- Li2IrGa [No. 216], geometry optimized at the r²SCAN level: PBEsol + Boltzmann transport with a constant mean free path (remark: the same calculation in r2SCAN missed its lab check; the mean Hall coefficient's sign depends on the scattering that is assumed) normal Hall coefficient at 295 K (low field, negative for n-type conduction) -0.459 ×10⁻¹⁰ m³/C